W2IrNi (space group Pmm2), +1.5% uniaxial strain along [100] by HSE12s -> calculated band gap 0.00 eV
orthorhombic sodium tetraselenophosphate (Na₃PSe₄) (space group Pmn2₁, #31) by evGW0@r2SCAN -> calculated band gap 4.01 eV
rhombohedral Ir1 Pt3 Rh4 (space group R3̄m, #166), under 4.5 GPa by HSE -> calculated band gap 0.00 eV
tetragonal Al2 Ba1 Pt1 Si1 (space group I4mm, #107), in the BaMg₂PtSi lattice by HSE -> calculated band gap 0.00 eV
hexagonal As1 Rb1 Zn1 (space group P6̄m2, #187) by r²SCAN -> calculated band gap 0.65 eV
cubic Cu1 Hf1 Mg1 Zn1 (space group F4̄3m, #216) by HSE -> calculated band gap 0.00 eV
orthorhombic As1 Ga2 In1 N2 (space group Imm2, #44), ε_biax = +1.5% in the (001) plane, all other strains zero by HSE -> calculated band gap 0.00 eV
tetragonal Co2 Cu1 Ti3 (space group P4/mmm, #123), +3% (001) biaxial strain by DFT-LDA -> calculated band gap 0.00 eV
LuScTe2BrCl (space group Pmm2), +1.5% biaxial strain in the (001) plane by LDA (VWN) -> calculated band gap 0.59 eV
tetragonal Mg1 Rh1 Sc2 (space group P4mm, #99), under 6 GPa by PBEsol+DMFT -> calculated band gap 0.00 eV
MAX-phase Ti₂AlN, shear strain of +1.12% between the [0001] and [112̄0] directions by HSE12s -> calculated band gap 0.00 eV; vs measured: unstrained Ti2AlN (MAX phase, P63/mmc): band gap 0 eV (a metal, no gap)
CdCN2 (space group R-3m), +1.5% uniaxial strain along [11-20], other dimensions held by HSE -> calculated band gap 3.59 eV